Simulation summary

r2SCAN predicts that trigonal CdSb2O6 (space group P-31m) has an ε_∞ (r2SCAN) of 3.83.
r2SCAN gives HgSnS3 (space group C2221) an ε_∞ (r2SCAN) of 6.31.
r2SCAN predicts that monoclinic LiClF2 (space group C2/m) has an ε_∞ (r2SCAN) of 2.74.
r2SCAN gives KNO3 (space group R3m) an ε_∞ (r2SCAN) of 2.17.